Within DFT (PBEsol), tetragonal ZnRh$_{5}$Co$_{4}$ in P4/mmm (-1% axial strain in the [100] direction) is found to have a density of states within about 0.2 eV of the Fermi energy of 1.510 states/eV per atom, a spin polarization ratio near the Fermi energy of -0.63 %, a maximum local spin moment of 1.479 μB, an energy difference ΔE with respect to the unstrained lattice of 1.146 meV/atom and a uniaxial stress (+ tensile, − compressive) of -2.946 GPa. inverse spinel TiMg$_{2}$O$_{4}$ in Imma (+3% biaxial (001) strain at constant perpendicular cell length) was studied in rigid-ion Morse (force field), where its energy difference ΔE with respect to the unstrained lattice equals 18.75 meV/atom and its average in-plane stress (tensile positive) equals 8.446 GPa.